Simulation summary

thermal atomic layer deposition of Mo on Mo(111) using MoOCl4, O2 and H2, pulsed in that order (doses: 10 Pa for 2 s then 100 Pa for 10 s then 100 Pa for 10 s, with 5 s purges) was studied in a mean-field microkinetic model on optB88-vdW//rev-vdW-DF2 (worse than guessing on published processes) (remark: this model missed its lab check; saturation is unsure, as dense layers rebuild the surface; no growth of Mo, with solid MoO2 favoured; that may be false, as this functional puts deposition too far uphill), where its net growth per cycle (GPC) of Mo at 100 °C equals 0.00 atoms/nm², its net growth per cycle (GPC) of Mo at 200 °C equals 0.00 atoms/nm² and its net growth per cycle (GPC) of Mo at 300 °C equals 0.00 atoms/nm².
The reaction O-H* + HfCp(NMe2)3 → O-Hf(C5H5)(NMe2)2* + HNMe2 (HfCp(NMe2)3 = (cyclopentadienyl)tris(dimethylamido)hafnium) at a full inhibitor layer of butylamine (bound by BuNH2 + OH* → C4H10N* + H2O; 4.2 per nm²), less one molecule per cell, on amorphous HfO2 surface with an OH density of 6.7 nm⁻² (1.19 nm² slab cell, gas phase at 10 Pa) was studied in transition-state theory on optB88-vdW//r2SCAN+rVV10 (remark: not checked against measurements; a surface atom is drawn up, over an unknown barrier; from a constrained structure, not a true saddle; one patch of a glass that a learned potential made; the top may be a constrained point on the way into the layer; with estimated vibrations), where its log10 of the forward rate constant from the adsorbed state (s⁻¹) at 250 °C equals -4.2.
NH2 neutral loss (Ru(NH2)2⁻ → Ru(NH2)⁻, gas phase) was studied in ωB97M-V//ωB97X-D3(BJ) (remark: not checked against measurements; a structure keeps a stray imaginary mode; a ground state's spin is unsure; spin-contaminated), where its 0 K dissociation energy equals 3.54 eV.
Within r2SCAN + transition-state theory with r2SCAN vibrations, the Ni adatom on Al/Ni-terminated D513 Ni2Al3(01-11) (lowest-energy termination, no surface reconstruction) (remark: this method missed its lab check on pure metals' adatoms; a lower form of the defect may exist; uses lower magnetic states in which it wasn't relaxed; this ideal face wouldn't be stable in equilibrium) is found to have a log10 of the defect diffusion coefficient in cm²/s at 300 °C perpendicular to [100] of -16.5, a log10 [δ_sD_s (cm³/s)] across [100], 100 °C, stoichiometric compound of -50.3, a log10 [δ_sD_s (cm³/s)] across [100], 300 °C, stoichiometric compound of -35.8 and a log10 [δ_sD_s (cm³/s)] across [100], 400 °C, stoichiometric compound of -31.8.
the reaction RuO(cymene)* → RuO* + cymene* on Ru(0001) (cymene: p-cymene) was studied in optB88-vdW//rev-vdW-DF2 (remark: the same calculation in rev-vdW-DF2 missed its lab check; only an estimate, as no saddle converged), where its activation energy (E_a) relative to the adsorbed reactant state equals 1.34 eV.
A surface Co atom (bonded to 7 Si, and to O of the adsorbate; 0.5 Å below the adsorbate-free surface's top heavy atom) beside intact adsorbed OH on CoSi2(111) (bare, Si-Co-Si termination) (adsorbate coverage of 0.91 per nm²) was studied in PBEsol ΔSCF on r2SCAN+rVV10 geometries (remark: its lab check passed, but had no case like this; its calibration, in a metal, may not carry over), where its Co 2p3/2 BE (vs. E_F, one-point calibration to experiment) equals 778.27 eV.
Mo/N-terminated β-Mo2N(001) with adsorbed MoO(HCl)N was studied in RPBE//rev-vdW-DF2 (remark: the same calculation in rev-vdW-DF2 missed its lab check; some starts fell apart, so it may be short-lived), where its energy of formation from Mo(s), HCl(g), NH3(g), H2O(g) and H2(g) equals 0.24 eV.
Within HSE06, the vacancy-Si pair (V(Al)–Si(Al)) in sapphire (Al2O3) (charge -1, spin 1/2, about C1 symmetry, nucleus: O with 3 Al at 1.87 to 1.99 Å, with the most spin) is found to have a p-projected spin magnetization within the atom's PAW sphere of 0.656 electrons.